With PBEsol, we obtain for the Ag solute atom at the (0001) surface of Ru in P6_3/mmc ((01-19) vicinal, no reconstruction, average terrace width 10.5 Å, alternating A/B steps, first-layer Ag_Ru at the base of step B (close-packed, triangular microfacet), 1 Ag/8.1 Å of step) a height above the unrelaxed step edge of -1.97 Å, an offset from the unrelaxed step edge towards the lower terrace of 0.89 Å and a shortest Ag-Ru distance of 2.66 Å.

Calculations on the Sn solute atom at the (111) surface of Cu in Fm-3m (surface: vicinal (332) (unreconstructed), step: B (close-packed, triangular microfacet), terrace width: 11.7 Å, line density: 1 Sn/7.6 Å of step, site: substitutional Sn_Cu (top layer, step foot)) with PBEsol yield a height above the unrelaxed step edge of -1.80 Å, an offset from the unrelaxed step edge towards the lower terrace of 0.93 Å and a shortest Sn-Cu distance of 2.54 Å.

Calculations on adsorbed atomic S on the (111) surface of Ni in Fm-3m (unreconstructed, with the B step (close-packed, with a triangular microfacet), on the vicinal (332) surface with terraces 11.3 Å wide, one S per 7.3 Å of step, with S at the step, in an hcp hollow, bonded to 1 Ni of the step's edge and 2 Ni of the terrace) with PBEsol yield a height above the unrelaxed step edge of 1.53 Å, an offset from the unrelaxed step edge towards the lower terrace of -1.32 Å and a shortest S-Ni distance of 2.10 Å.

Calculations on adsorbed H* on the (111) facet of Pt in Fm-3m (unreconstructed, with the A step (close-packed, with a square microfacet), on the vicinal (557) surface with terraces 13.6 Å wide, one H per 8.3 Å of step, with H at the step, in an hcp hollow, bonded to 1 Pt of the step's foot and 2 Pt of the terrace) with PBEsol yield a height above the unrelaxed step edge of -1.21 Å, an offset from the unrelaxed step edge towards the lower terrace of 3.24 Å and a shortest H-Pt distance of 1.83 Å.

Calculations on adsorbed atomic N on the (110) surface of Mo in Im-3m (unreconstructed, with the step along [1-11], on the vicinal (5 4 -1) surface with terraces 11.5 Å wide, one N per 8.1 Å of step, with N at the step, bonded to 2 Mo of the step's edge and 1 Mo of the terrace) with PBEsol yield a height above the unrelaxed step edge of 0.97 Å, an offset from the unrelaxed step edge towards the lower terrace of -0.83 Å and a shortest N-Mo distance of 1.96 Å.

Calculations on adsorbed S* on the (111) facet of Ag in Fm-3m (S adsorbed at the close-packed B step (triangular microfacet) of unreconstructed stepped (332) with 13.2 Å wide terraces, coordinated to 2 edge Ag, one adsorbate every 8.6 Å along the step) with PBEsol yield a height above the unrelaxed step edge of 1.42 Å, an offset from the unrelaxed step edge towards the lower terrace of 0.81 Å and a shortest S-Ag distance of 2.31 Å.